Calculated properties

* lanthanum yttrium oxide (001)/tetragonal germanium dioxide (110) interface, lattice match 2: r2SCAN+rVV10 work of separation (WoS) 2.71 J/m2, shortest distance across the interface 1.84 Å, interface dipole barrier -3.70 eV
* F-43m BeTe(110) on Pnnm RuAs2(001), fit 2: r2SCAN+rVV10 work of separation (WoS) 1.03 J/m2, shortest distance across the interface 2.24 Å, interface dipole barrier 0.0549 eV
* ceria(111)/hexagonal gallium nitride (0001)A interface: r2SCAN+rVV10 work of separation (WoS) 1.93 J/m2, shortest distance across the interface 1.89 Å, interface dipole barrier -0.832 eV
* Bi2Al4O9(100)/copper indium diselenide (110) interface: r2SCAN+rVV10 work of separation (WoS) 0.676 J/m2, shortest distance across the interface 1.85 Å, interface dipole barrier -1.87 eV
* thorium mononitride (100)/copper(111) interface, lattice match 2: r2SCAN+rVV10 work of separation (WoS) 2.42 J/m2, shortest distance across the interface 2.86 Å, Φ(ThN) − Φ(Cu) -2.49 eV
* tantalum nitride (10-10) [P-6m2]/nickel diantimonide (101) interface: r2SCAN+rVV10 work of separation (WoS) 0.769 J/m2, shortest distance across the interface 2.14 Å, Φ(TaN) − Φ(NiSb2) 0.812 eV
* CaNb2O4(010)/calcium metaniobate (100) interface: r2SCAN+rVV10 work of separation (WoS) 2.97 J/m2, shortest distance across the interface 2.23 Å
* body-centered cubic tungsten(110)/OsAl2(101) interface, lattice match 3: r2SCAN+rVV10 (remark: this method failed a lab check: work of separation) work of separation (WoS) 4.10 J/m2
* C2/m CuAl(001) on P-6m2 InSe(0001): r2SCAN+rVV10 (remark: this method failed a lab check: work of separation) work of separation (WoS) 0.715 J/m2
* niobium(111)/rhombohedral alumina(0001) interface: r2SCAN+rVV10 (remark: this method failed a lab check: work of separation) work of separation (WoS) 3.25 J/m2
* tantalum pentoxide (100)/rubidium sulfide (111) interface: r2SCAN+rVV10 work of separation (WoS) 0.311 J/m2, shortest distance across the interface 2.96 Å, interface dipole barrier 1.50 eV
* F-43m SiGe(110) on F-43m DyNiSb(110): r2SCAN+rVV10 work of separation (WoS) 2.04 J/m2, shortest distance across the interface 2.26 Å, interface dipole barrier 1.38 eV
* P63/mmc Ti2AlN(0001) on I-42d AgGaTe2(101): r2SCAN+rVV10 (remark: this method failed a lab check: work of separation) work of separation (WoS) 2.98 J/m2
* magnesium dititanate (001)/aluminum antimonide (110) interface: r2SCAN+rVV10 work of separation (WoS) 0.716 J/m2, shortest distance across the interface 1.76 Å, interface dipole barrier -0.932 eV
* Fm-3m NaF(100) on Pm-3m RbCaF3(100): r2SCAN+rVV10 work of separation (WoS) 0.805 J/m2, shortest distance across the interface 2.31 Å, interface dipole barrier 0.512 eV
* La2GeI2(0001)/germanium(111) interface: r2SCAN+rVV10 work of separation (WoS) 0.250 J/m2, shortest distance across the interface 3.46 Å, interface dipole barrier -0.361 eV
* ditellurium pentoxide (001)/barium peroxide (110) interface: r2SCAN+rVV10 work of separation (WoS) 0.395 J/m2, shortest distance across the interface 2.78 Å, interface dipole barrier 1.54 eV
* orthorhombic calcium stannate (010)/strontium titanate (100) interface: r2SCAN+rVV10 work of separation (WoS) 2.99 J/m2, shortest distance across the interface 1.93 Å, interface dipole barrier -1.87 eV
* thorium oxyselenide (001)/tungsten diselenide (0001) interface: r2SCAN+rVV10 work of separation (WoS) 0.301 J/m2, shortest distance across the interface 3.68 Å, interface dipole barrier -0.00143 eV
* LaCu2(10-10)/AgYTe2(100) interface, lattice match 4: r2SCAN+rVV10 (remark: this method failed a lab check: work of separation) work of separation (WoS) 1.58 J/m2
* CaZnF4(112)/yttrium fluoride (101) interface: r2SCAN+rVV10 work of separation (WoS) 1.09 J/m2, shortest distance across the interface 2.07 Å, interface dipole barrier 0.302 eV
* F-43m AlP(110) on R-3m RbSmO2(10-14): r2SCAN+rVV10 work of separation (WoS) 0.990 J/m2, shortest distance across the interface 1.78 Å, interface dipole barrier 3.35 eV
* Fm-3m ScB12(100) on Cmcm ZrSi(010): r2SCAN+rVV10 work of separation (WoS) 3.24 J/m2, shortest distance across the interface 2.20 Å, Φ(ScB12) − Φ(ZrSi) 0.585 eV
* P-4m2 InGaAs2(100) [zincblende (110)] on P42/mnm MgF2(110): r2SCAN+rVV10 work of separation (WoS) 0.309 J/m2, shortest distance across the interface 2.41 Å, interface dipole barrier 0.0537 eV